Compound; System; Functional; Remark; Result
a-Ga2O3; O atom (neighbours Ga at 1.81 Å (which has 4 O), Ga at 1.94 Å (6 O), Ga at 2.00 Å (6 O)), defect-free, quenched sample 5, 1 eV broadening, energy scale calibrated to ZnO's measured peak; r2SCAN with half a core hole; "such values missed their lab check; a learned potential made the glass"; "E_onset (O K-edge, σ = 0.25 Mb) 532.58 eV; center of mass of the O K-edge XAS spectrum between 528 and 548 eV 539.33 eV; O K-edge NEXAFS peak position (1st of 2) 534.5 eV; E_peak (O K-edge XAS, 2nd of 2 peaks) 539.8 eV"
amorphous oxide of In and Zn in the atomic ratio 2:1; O atom (neighbours In at 2.09 Å (which has 5 O), In at 2.13 Å (6 O), In at 2.22 Å (6 O), In at 2.23 Å (6 O)), defect-free, quenched sample 2, 1 eV broadening, energy scale calibrated to ZnO's measured peak; r2SCAN with a full core hole; "such values missed their lab check; a learned potential made the glass"; "E_onset (O K-edge, σ = 0.25 Mb) 531.98 eV; center of mass of the O K-edge XAS spectrum between 528 and 548 eV 538.24 eV; O K-edge NEXAFS peak position (1st of 2) 533.6 eV; E_peak (O K-edge XAS, 2nd of 2 peaks) 538.7 eV"
amorphous phase of In-Ga-Zn-O with 4:2:3 cation stoichiometry; "O atom (neighbours Ga at 1.90 Å (which has 4 O), Zn at 2.06 Å (4 O), In at 2.10 Å (4 O), In at 2.29 Å (5 O); 2.2 Å from the defect) at an O vacancy (charge +2; the missing O was bonded to 2 In, 1 Ga and 1 Zn; nearest metals In at 2.1 Å, Zn at 2.3 Å, Ga at 2.5 Å, In at 2.7 Å and In at 3.4 Å), 1 eV broadening, energy scale calibrated to ZnO's measured peak"; LAK with a full core hole on r2SCAN geometries; "such values missed their lab check; a learned potential made the glass"; "E_onset (O K-edge, σ = 0.25 Mb) 531.93 eV; center of mass of the O K-edge XAS spectrum between 528 and 548 eV 538.39 eV; O K-edge NEXAFS peak position (1st of 4) 534.2 eV; E_peak (O K-edge XAS, 2nd of 4 peaks) 536.6 eV; O K-edge photoabsorption peak location (no. 3 of 4) 539.4 eV; 4th peak energy in O K-XANES (of 4 peaks) 542.6 eV"
amorphous phase of In-Ga-Zn-O with 10:1:1 cation stoichiometry; O atom (neighbours Ga at 1.80 Å (which has 4 O), In at 2.07 Å (6 O), In at 2.10 Å (6 O)), defect-free, quenched sample 6, 1 eV broadening, energy scale calibrated to ZnO's measured peak; r2SCAN with a full core hole; "such values missed their lab check; a learned potential made the glass"; "E_onset (O K-edge, σ = 0.25 Mb) 532.48 eV; center of mass of the O K-edge XAS spectrum between 528 and 548 eV 538.43 eV; O K-edge NEXAFS peak position (1st of 4) 534.4 eV; E_peak (O K-edge XAS, 2nd of 4 peaks) 536.2 eV; O K-edge photoabsorption peak location (no. 3 of 4) 540.5 eV; 4th peak energy in O K-XANES (of 4 peaks) 545.3 eV"
amorphous oxide of In and Ga in the atomic ratio 1:2; "O atom (of a hydroxyl; neighbours Ga at 1.92 Å (which has 5 O), In at 2.10 Å (5 O); H at 0.971 Å; 0.97 Å from the defect) at interstitial H (charge +1; as a hydroxyl; nearest metals Ga at 2.4 Å, In at 2.6 Å, Ga at 3.1 Å, Ga at 3.2 Å and In at 3.2 Å), 1 eV broadening, energy scale calibrated to ZnO's measured peak"; LAK with a full core hole on r2SCAN geometries; "such values missed their lab check; a learned potential made the glass; includes a lasting rearrangement of the glass"; "E_onset (O K-edge, σ = 0.25 Mb) 533.51 eV; center of mass of the O K-edge XAS spectrum between 528 and 548 eV 539.19 eV; O K-edge absorption peak energy (single peak) 536.7 eV"
amorphous phase of In-Ga-Zn-O with 1:3:2 cation stoichiometry; random O atom, defect-free; LAK with a full core hole on r2SCAN geometries; "such values missed their lab check; a learned potential made the glass"; "mean O K-edge absorption onset over 64 sites (cross-section threshold 0.25 Mb, 1 eV broadening, calibrated to the measured ZnO peak) 532.34 eV; minimum O K-edge absorption onset over 64 sites (cross-section threshold 0.25 Mb, 1 eV broadening, calibrated to the measured ZnO peak) 531.23 eV; upper end of the range of oxygen K-edge onsets across 64 sites (defined at 0.25 Mb, 1 eV spectral broadening, energy axis calibrated with the measured ZnO peak) 533.26 eV; 1σ spread in the O K-edge onset energy across 64 sites 0.45 eV; mean O K-edge leading-edge position at 0.25 Mb for the 17 sites with 2 Ga and 1 Zn in the first coordination shell (1 eV broadening, calibrated to the experimental ZnO peak position) 532.58 eV; mean O K-edge absorption onset over the 7 sites bonded to 3 Ga (cross-section threshold 0.25 Mb, 1 eV broadening, calibrated to the measured ZnO peak) 532.90 eV"
a-InGaZnO4 cooled at a rate of 270 × 10¹² K/s; O atom (neighbours Zn at 1.97 Å (which has 4 O), In at 2.07 Å (5 O), Zn at 2.07 Å (4 O), In at 2.20 Å (5 O)), defect-free, quenched sample 5, 1 eV broadening, energy scale calibrated to ZnO's measured peak; r2SCAN with half a core hole; "such values missed their lab check; a learned potential made the glass"; "E_onset (O K-edge, σ = 0.25 Mb) 531.89 eV; center of mass of the O K-edge XAS spectrum between 528 and 548 eV 538.61 eV; O K-edge NEXAFS peak position (1st of 3) 533.8 eV; E_peak (O K-edge XAS, 2nd of 3 peaks) 536.9 eV; O K-edge photoabsorption peak location (no. 3 of 3) 543.4 eV"
amorphous phase of In-Ga-Zn-O with 1:2:1 cation stoichiometry; O atom (neighbours Ga at 1.82 Å (which has 4 O), Ga at 1.85 Å (4 O), Zn at 1.97 Å (4 O)), defect-free, quenched sample 5, 1 eV broadening, energy scale calibrated to ZnO's measured peak; r2SCAN with a full core hole; "such values missed their lab check; a learned potential made the glass"; "E_onset (O K-edge, σ = 0.25 Mb) 532.39 eV; center of mass of the O K-edge XAS spectrum between 528 and 548 eV 539.09 eV; O K-edge NEXAFS peak position (1st of 2) 535.0 eV; E_peak (O K-edge XAS, 2nd of 2 peaks) 537.6 eV"